Compound	Symmetry	Case	Method	Remark	Result
Bi2O2Se	I4/mmm	Cr substituting for Bi, 1 in 10	r2SCAN+rVV10	-	total magnetic moment per cell 3 μ_B
CdCa$_2$As$_2$	Cmc2$_1$	V$_{As}^{0}$ (8-fold site), 30-atom cell	PBEsol	doubtful: the moment doesn't fit the electron count, so bands are partly filled on this k-mesh	total magnetic moment per cell 0.824 μ_B; maximum site-projected spin moment 0.067 μ_B
MnSe	Pmm2	Cr$_{Mn}$ (7-fold site), 1 in 12	r2SCAN	-	total magnetic moment per cell 1 μ_B; maximum site-projected spin moment 4.374 μ_B
InSn2Br5	Fmmm	Zn substituting for In, 1 in 4	r2SCAN0	doubtful	total magnetic moment per cell 1 μ_B
Zr$_2$Hf$_2$S$_5$Se$_3$	P3m1	V$_{S}^{0}$ (site 2 of 5), 36-atom cell	r2SCAN+D3(BJ)-ATM	doubtful: the moment doesn't fit the electron count, so bands are partly filled on this k-mesh	total magnetic moment per cell 1.74 μ_B; maximum site-projected spin moment 0.256 μ_B
ZnBe$_3$S$_2$Se$_2$	Cmm2	As$_{S}$, 1 in 8	PBEsol+D3(BJ)	doubtful: the moment doesn't fit the electron count, so bands are partly filled on this k-mesh	total magnetic moment per cell 0.630 μ_B; maximum site-projected spin moment 0.126 μ_B
Sb$_4$Te$_3$	R$\bar{3}$m	Nb$_{Sb}$ (6-fold site), 1 in 28	PBEsol	doubtful	total magnetic moment per cell 2 μ_B
ZnMg$_3$O$_4$	C2/c	Cu$_{Zn}$, 1 in 4	r2SCAN+rVV10	-	total magnetic moment per cell 1 μ_B; maximum site-projected spin moment 0.694 μ_B
NpIn3	Pm-3m	Zr substituting for Np, 1 in 8	PBEsol	doubtful: the moment doesn't fit the electron count, so bands are partly filled on this k-mesh	total magnetic moment per cell 4.685 μ_B; maximum site-projected spin moment 3.981 μ_B
CaBi2HfO6	R3	Ge substituting for Bi (site 2 of 2), 1 in 6	r2SCAN	-	total magnetic moment per cell 1 μ_B; maximum site-projected spin moment 0.333 μ_B
Cr$_2$GaKO$_8$	C2/m	V$_{Cr}^{0}$, 36-atom cell	r2SCAN	-	total magnetic moment per cell 2 μ_B; maximum site-projected spin moment 0.846 μ_B
TlSmS$_2$	R$\bar{3}$m	Tl$_{Sm}^{0}$, 28-atom cell	r2SCAN	-	total magnetic moment per cell 30.22 μ_B; maximum site-projected spin moment 5.004 μ_B
Al$_5$GaN$_5$P	R3	C$_{N}$ (site 2 of 3), 1 in 10	PBEsol	doubtful: the moment doesn't fit the electron count, so bands are partly filled on this k-mesh	total magnetic moment per cell 0.670 μ_B; maximum site-projected spin moment 0.137 μ_B
Ba3MoO6	C2/m	P substituting for O (4-fold site), 1 in 18	vdW-DF2	-	total magnetic moment per cell 1 μ_B; maximum site-projected spin moment 0.321 μ_B
antifluorite Mg$_2$Ge	Fm$\bar{3}$m	Ta$_{Mg}$, 1 in 32	vdW-DF2	doubtful: the moment doesn't fit the electron count, so bands are partly filled on this k-mesh	total magnetic moment per cell 1.294 μ_B; maximum site-projected spin moment 0.549 μ_B
AuLaBaTe$_3$	Cmcm	Co$_{Au}$, 1 in 6	PBEsol	-	total magnetic moment per cell 2 μ_B; maximum site-projected spin moment 1.702 μ_B
CuLaO$_3$	Ama2	Nd$_{La}$, 1 in 6	PBEsol	-	total magnetic moment per cell 3 μ_B; maximum site-projected spin moment 2.535 μ_B
TiRb$_2$Br$_6$	Fm$\bar{3}$m	In$_{Ti}$, 1 in 4	PBEsol	doubtful	total magnetic moment per cell 0.483 μ_B; maximum site-projected spin moment 0.037 μ_B
tetragonal HfSrO$_3$	I4/mcm	Ru$_{Sr}$, 1 in 6	rSCAN	-	total magnetic moment per cell 4 μ_B; maximum site-projected spin moment 3.327 μ_B
Co$_5$IrSc$_6$	C2/m	Pt$_{Co}$ (site 1 of 3), 1 in 15	PBEsol	doubtful	total magnetic moment per cell 2.099 μ_B
KCd2F5	Immm	neutral Cd vacancy, 32-atom cell	r2SCAN+rVV10	-	total magnetic moment per cell 2 μ_B; maximum site-projected spin moment 0.205 μ_B
AgBC$_4$N$_4$	P$\bar{4}$3m	Sc$_{Ag}$, 1 in 4	r2SCAN	-	total magnetic moment per cell 2 μ_B; maximum site-projected spin moment 0.572 μ_B
ZnLi$_4$N$_2$	R$\bar{3}$m	V$_{N}^{0}$, 28-atom cell	HSE06	doubtful	total magnetic moment per cell 0.250 μ_B; maximum site-projected spin moment 0.011 μ_B
AlGa$_3$B$_4$N$_8$	P3m1	Hg$_{B}$ (site 1 of 4), 25% Hg	PBEsol+SOC	doubtful: the moment doesn't fit the electron count, so bands are partly filled on this k-mesh	total magnetic moment per cell 0.779 μ_B; maximum site-projected spin moment 0.555 μ_B; maximum absolute m$_{orb}$ over all atomic sites 0.009 μ_B